We ran DFT (r2SCAN) on a (20-1)-oriented surface of Zn₂Sn₂AsP₃ (space group C2) (half a layer of Zn termination above P) and found that its mean surface excess energy per unit area is 0.93 J m-2 and its average tensile surface stress (τ11 + τ22)/2 is 0.9 N/m.

We ran DFT (r2SCAN) on a (001)-oriented surface of La₂MgZn₄Ga₃ (space group P-4m2) (La termination above Ga and, on the other side, Zn termination above MgGa) and found that its mean surface excess energy per unit area is 1.24 J m-2 and its average tensile surface stress (τ11 + τ22)/2 is -0.1 N/m.

When a (001)-oriented surface of Ba₆Ag₂N (space group P2₁/c) (2 Ba termination above N, 2 Ba, Ba, 2 Ag, Ba and 2 Ba and, on the other side, Ba termination above 2 Ag) is calculated with DFT (r2SCAN), the mean surface excess energy per unit area is 0.38 J m-2 and the average tensile surface stress (τ11 + τ22)/2 is 0.2 N/m.

We ran DFT (r2SCAN) on a (111)-oriented surface of L21 Pd₂ZrIn (In termination above Pd and, on the other side, Pd termination above Zr) and found that its mean surface excess energy per unit area is 1.64 J m-2 and its average tensile surface stress (τ11 + τ22)/2 is 0.8 N/m.

We ran DFT (r2SCAN) on a (111)-oriented surface of B2 VMn (Mn termination above V and, on the other side, V termination above Mn) and found that its mean surface excess energy per unit area is 2.60 J m-2 and its average tensile surface stress (τ11 + τ22)/2 is 0.2 N/m.

We ran DFT (r2SCAN) on the (110) surface of ScRh3B (space group Pm-3m) (ending in ScRhB over 2 Rh and, on the other side, ending in 2 Rh over ScRhB) and found that its mean surface excess energy per unit area is 2.29 J m-2 and its average tensile surface stress (τ11 + τ22)/2 is 1.3 N/m.

We ran DFT (r2SCAN) on a (001)-oriented surface of YbPd₂Ge₂ (space group I4/mmm) (Yb termination above Ge and, on the other side, Ge termination above 2 Pd) and found that its mean surface excess energy per unit area is 1.21 J m-2 and its average tensile surface stress (τ11 + τ22)/2 is 0.3 N/m.

When a (001)-oriented surface of Ba₁₄Cu₂In₄N₇ (space group P2/m) (half a layer of In termination above In and, on the other side, half a layer of In termination above 2 Ba) is calculated with r²SCAN+rVV10, the mean surface excess energy per unit area is 0.61 J m-2 and the average tensile surface stress (τ11 + τ22)/2 is 0.2 N/m.

We ran DFT (r2SCAN) on a (010)-oriented surface of barium zirconium oxide (space group Imma) (ZrO₂ termination above BaO and, on the other side, BaO termination above ZrO₂) and found that its mean surface excess energy per unit area is 1.17 J m-2, its E − E_VBM of occupied surface states is 0.76 eV and its average tensile surface stress (τ11 + τ22)/2 is 1.6 N/m.

When a (100)-oriented surface of SrMg₄Ag₂ (space group P4₂/mnm) (Mg termination above Mg and Ag and, on the other side, Sr termination above Mg) is calculated with DFT (r2SCAN), the mean surface excess energy per unit area is 0.81 J m-2 and the average tensile surface stress (τ11 + τ22)/2 is 0.3 N/m.

We ran DFT (r2SCAN) on a (110)-oriented surface of Cu₃AsS₄ (space group I-42m) (Cu₂S₂ termination above CuAsS₂ and, on the other side, CuAsS₂ termination above Cu₂S₂) and found that its mean surface excess energy per unit area is 0.38 J m-2 and its average tensile surface stress (τ11 + τ22)/2 is 0.8 N/m.

We ran DFT (r2SCAN) on the (001) surface of NdRu2Ge2 (space group I4/mmm) (ending in Nd over Ge and, on the other side, ending in Ge over 2 Ru) and found that its mean surface excess energy per unit area is 1.35 J m-2 and its average tensile surface stress (τ11 + τ22)/2 is 0.2 N/m.

When the (111) surface of SrBe13 (space group Fm-3c) (ending in 3 Be over Be and, on the other side, ending in 3 Be over Sr) is calculated with DFT (r2SCAN), the mean surface excess energy per unit area is 2.29 J m-2 and the average tensile surface stress (τ11 + τ22)/2 is 0.8 N/m.

When a (001)-oriented surface of Nd₂Mn₃Sb₄S₁₂ (space group P-1) (Sb termination above S and, on the other side, Mn termination above S) is calculated with DFT (r2SCAN), the mean surface excess energy per unit area is 0.38 J m-2, the lowest empty surface level below the bottom of the conduction band is 0.76 eV and the average tensile surface stress (τ11 + τ22)/2 is 0.0 N/m.

When a (001)-oriented surface of Bi₃S₄ (space group C2/m) (Bi termination above S and, on the other side, S termination above Bi) is calculated with r²SCAN+rVV10, the mean surface excess energy per unit area is 0.32 J m-2 and the average tensile surface stress (τ11 + τ22)/2 is 0.1 N/m.

We ran DFT (r2SCAN) on a (10-10)-oriented surface of Li₈TaNb₇O₂₄ (space group R3) (4 O termination above Li₄Nb₄O₄ and, on the other side, 4 O termination above Li₄TaNb₃O₄) and found that its mean surface excess energy per unit area is 1.21 J m-2, its E − E_VBM of occupied surface states is 0.22 eV, its lowest empty surface level below the bottom of the conduction band is 0.58 eV and its average tensile surface stress (τ11 + τ22)/2 is -0.1 N/m.

We ran DFT (r2SCAN) on the (0001) surface of Hf2InN (space group P63/mmc) (ending in Hf over N and, on the other side, ending in In over Hf) and found that its mean surface excess energy per unit area is 1.86 J m-2 and its average tensile surface stress (τ11 + τ22)/2 is 1.9 N/m.

We ran DFT (r2SCAN) on the (10-11) surface of HfZrAu2Ga2 (space group P-6m2) (ending in half a plane of Au over Ga and, on the other side, ending in half a plane of Au over Zr) and found that its mean surface excess energy per unit area is 1.81 J m-2 and its average tensile surface stress (τ11 + τ22)/2 is 0.9 N/m.

We ran DFT (r2SCAN) on a (100)-oriented surface of MgPt₅Ge (space group P4/mmm) (Pt₃Ge termination above MgPt₂ and, on the other side, MgPt₂ termination above Pt₃Ge) and found that its mean surface excess energy per unit area is 1.89 J m-2 and its average tensile surface stress (τ11 + τ22)/2 is 2.4 N/m.

We ran DFT (r2SCAN) on the (110) surface of Pr5Tl3 (space group I4/mcm) (ending in half a plane of Pr over Tl and, on the other side, ending in half a plane of Pr over Pr2Tl2) and found that its mean surface excess energy per unit area is 1.02 J m-2 and its average tensile surface stress (τ11 + τ22)/2 is 0.6 N/m.

When a (100)-oriented surface of L21 Ni₂ZrGa (ZrGa termination above 2 Ni and, on the other side, 2 Ni termination above ZrGa) is calculated with DFT (r2SCAN), the mean surface excess energy per unit area is 2.12 J m-2 and the average tensile surface stress (τ11 + τ22)/2 is 3.0 N/m.

We ran DFT (r2SCAN) on a (110)-oriented surface of Cr₃Pt (space group Pm-3n) (Cr termination above Cr and Pt and, on the other side, Cr termination above Pt) and found that its mean surface excess energy per unit area is 2.12 J m-2 and its average tensile surface stress (τ11 + τ22)/2 is -0.7 N/m.

When a (100)-oriented surface of eta-Nb₃Fe₃N (space group Fd-3m) (half a layer of Nb termination above Nb) is calculated with DFT (r2SCAN), the mean surface excess energy per unit area is 2.98 J m-2 and the average tensile surface stress (τ11 + τ22)/2 is 1.2 N/m.

We ran DFT (r2SCAN) on a (001)-oriented surface of ScTaRu₂ (space group P4/mmm) (Ru termination above Ta and, on the other side, Sc termination above Ru) and found that its mean surface excess energy per unit area is 2.41 J m-2 and its average tensile surface stress (τ11 + τ22)/2 is 2.0 N/m.

When a (0001)-oriented surface of CaMg₂Ni₉ (space group R-3m) (Ni termination above Mg and, on the other side, Mg termination above 3 Ni) is calculated with DFT (r2SCAN), the mean surface excess energy per unit area is 1.88 J m-2 and the average tensile surface stress (τ11 + τ22)/2 is 1.2 N/m.

When a (001)-oriented surface of NdNiGe₃ (space group Cmmm) (NiGe₂ termination above NdGe and, on the other side, NdGe termination above NiGe₂) is calculated with DFT (r2SCAN), the mean surface excess energy per unit area is 1.40 J m-2 and the average tensile surface stress (τ11 + τ22)/2 is 1.5 N/m.

When the (0001) surface of ScCo3B2 (space group P6/mmm) (ending in ScB2 over 3 Co and, on the other side, ending in 3 Co over ScB2) is calculated with DFT (r2SCAN), the mean surface excess energy per unit area is 3.10 J m-2 and the average tensile surface stress (τ11 + τ22)/2 is 2.5 N/m.

When a (11-20)-oriented surface of MgRh₆As₄ (space group P-6m2) (MgRh₂As₂ termination above Rh and, on the other side, Rh termination above RhAs) is calculated with DFT (r2SCAN), the mean surface excess energy per unit area is 1.48 J m-2 and the average tensile surface stress (τ11 + τ22)/2 is 1.4 N/m.

We ran DFT (r2SCAN) on a (101)-oriented surface of SrCa₂Zn₄ (space group Immm) (Sr termination above Ca and, on the other side, Ca termination above Zn) and found that its mean surface excess energy per unit area is 0.73 J m-2 and its average tensile surface stress (τ11 + τ22)/2 is 0.5 N/m.

We ran DFT (r2SCAN) on a (10-10)-oriented surface of Ba₅V₅O₁₄ (space group P-3m1) (O (out of Ba₂VO₂) termination above Ba₂VO₂ and O and, on the other side, Ba₂VO (out of Ba₂VO₂) termination above O) and found that its mean surface excess energy per unit area is 0.94 J m-2 and its average tensile surface stress (τ11 + τ22)/2 is 0.7 N/m.

We ran r²SCAN+rVV10 on a (011)-oriented surface of Ba₃SnO (space group Imma) (Ba termination above O and, on the other side, Ba₂Sn termination above O) and found that its mean surface excess energy per unit area is 0.84 J m-2 and its average tensile surface stress (τ11 + τ22)/2 is 0.5 N/m.

We ran DFT (r2SCAN) on a (001)-oriented surface of Ni₃Pt (space group I4/mmm) (NiPt termination above 2 Ni and, on the other side, 2 Ni termination above NiPt) and found that its mean surface excess energy per unit area is 2.39 J m-2 and its average tensile surface stress (τ11 + τ22)/2 is 2.3 N/m.